r2SCAN+rVV10 run on TiSi2C3(11-20) in P3m1, no. 156, 6.3 Å film finished: CBM depth below vacuum = 3.84 eV
HSE06 run on MnSn2O2Cl2 in C2/m, no. 12, sheet, 1 layer (remark: not the ground state) finished: CBM depth below vacuum = 3.13 eV
TM run on CoPTe in Pca21, (010) surface, 17.4 Å film finished: CBM depth below vacuum = 4.52 eV
PBEsol run on Ge2HfTiO6(11-20) in R3m, no. 160, 5.6 Å film finished: CBM depth below vacuum = 3.08 eV